Simulation summary

We ran DFT-PBEsol on Mn3Se4 in Fd-3m (remark: not the ground state) and found that its spin polarization ratio near the Fermi energy is -53.88 %, its shear modulus (VRH average) is 22.33 GPa, its VRH-averaged elastic modulus E is 59.79 GPa, its C11 is 91.12 GPa, its C12 is 47.11 GPa and its C44 is 22.55 GPa.
When SnCd4Te5 in R3m is calculated with GW (G0W0 from PBEsol), the computed lowest direct band-gap energy E_dir is 1.427 eV.